Simulation summary

Nb2Pd9Ga (P4/mmm) by r²SCAN => per-atom electron population of the occupied Ga(4p) states 2.1, DOS-weighted average of E − EF over occupied Ga 4p states -4.16 eV
intermetallic HoCo2In (Pmma) by r²SCAN => per-atom electron population of the occupied Ho(5d) states 2.3, DOS-weighted average of E − EF over occupied Ho 5d states -2.53 eV, per-atom electron population of the occupied Co(3d) states 7.7, DOS-weighted average of E − EF over occupied Co 3d states -2.75 eV, per-atom electron population of the occupied In(5s) states 1.2, DOS-weighted average of E − EF over occupied In 5s states -6.25 eV
C13H14N2O3 (P21) by r2SCAN+rVV10 => per-atom electron population of the occupied C(2p) states 2.7, occupied C 2p band center relative to the valence band maximum -4.85 eV, per-atom electron population of the occupied H(1s) states 0.7, occupied H 1s band center relative to the valence band maximum -5.09 eV, per-atom electron population of the occupied O(2p) states 4.4, occupied O 2p band center relative to the valence band maximum -4.06 eV
rubidium bismuth selenide Rb3BiSe3 (P213) by r2SCAN+rVV10 => per-atom electron population of the occupied Rb(4p) states 6.0, occupied Rb 4p band center relative to the valence band maximum -10.22 eV, per-atom electron population of the occupied Bi(6s) states 1.8, occupied Bi 6s band center relative to the valence band maximum -10.03 eV, per-atom electron population of the occupied Bi(6p) states 2.6, per-atom electron population of the occupied Se(4p) states 5.0